Crystal; Symmetry; Case; Functional; Remark; Result; expt.
Te1 Zn1; P63mc, hexagonal; (0001) biaxial strain, ε = +2%; r²SCAN; -; "energy relative to the unstrained cell 6.862 meV/atom; mean in-plane stress, positive in tension 1.951 GPa"; -
Mo1 Nb3 Ru2; P4/mmm, tetragonal; -; MS0; doubtful: the k-mesh, or the interpolation on it, may be too coarse; density of states within about 0.2 eV of the Fermi level 0.703 states/eV per atom; -
Cr1 Pt12 Zn3; P4/mmm, tetragonal; (001) biaxial strain, ε = -0.5%; LDA (VWN); -; "density of states within about 0.4 eV of the Fermi level 0.844 states/eV per atom; spin polarisation near the Fermi level 17.01 %; largest spin moment on one atom 2.187 μB"; -
NbRhAu; I4mm; -; r²SCAN; -; "density of states within about 0.2 eV of the Fermi level 0.579 states/eV per atom; mean Fermi velocity 3.851 10⁵ m/s"; -
N1 Ti1; Pm-3m, cubic; -; GGA-PBEsol; -; "density of states within about 0.4 eV of the Fermi level 0.790 states/eV per atom; energy relative to the WC type structure 752.8 meV/atom"; -
CH4N2O; Pnma, orthorhombic; -; rVV10; -; calculated smallest direct gap 4.893 eV; -
Hf1 N4 Nb1 V2; P4/mmm, tetragonal; -; PET-OMat-S (machine-learned potential); -; volume 10.3 Å³ per atom; -
Fe1 I1 O1; P2/c, monoclinic; -; rVV10; -; volume 20.6 Å³ per atom; -
C3 Mo1 Ta1 Ti1; P3m1, trigonal; -; MACE-MPA-0 (machine-learned potential); without LO-TO splitting; highest zone-center phonon 623 cm⁻¹; -
ordered Hf0.25Ti0.75O2; Cm, monoclinic; (100) biaxial strain, ε = +1%; GGA-PBEsol; -; volume 12.1 Å³ per atom; -
Co2FeSi; Fm-3m; +1.5% uniaxial strain along [111]; r²SCAN; -; magnetic moment 1.50 μB per atom; unstrained Co2FeSi (Fm-3m): saturation moment per atom 1.49 μB (at 4.2 or 5 K)
Cd4 Ga6 O12 S1; I-43m, cubic; -; SevenNet-l3i5+D3(BJ) (machine-learned potential); -; "longitudinal speed of sound in a polycrystal 5.120 km/s; transverse speed of sound in a polycrystal 2.275 km/s; elastic Debye temperature 300.9 K"; -